When an O atom (bonded to 3 In and 1 Ga; to 2 In and 1 Ga without the defect; 3.54 Å from the defect) at an O vacancy holding two H (charge 0; as one H on metal and a hydroxyl; the missing O was bonded to 3 In; nearest metals In at 2.0 Å, In at 2.2 Å, In at 2.3 Å, Zn at 3.0 Å and In at 3.2 Å) in InGaZnO₄ in the amorphous state is calculated with r2SCAN (remark: such values missed their lab check; a learned potential made the glass; includes a lasting rearrangement of the glass), the quadrupole coupling C_Q of ¹⁷O is -2.48 MHz and the field-gradient asymmetry η is 0.68.